According to DFT-PBEsol, AgCuTi4Zr6 [I4/mmm] has a longitudinal wave speed cL in a polycrystal of 4.938 km/s, an isotropic aggregate VS of 2.427 km/s and an elastic-constant Debye temperature TD of 303.9 K.
At the vdW-DF-C09 level, alpha-AuO2F6 (4 GPa) shows a maximum atom-resolved spin moment of 0.496 Bohr magnetons.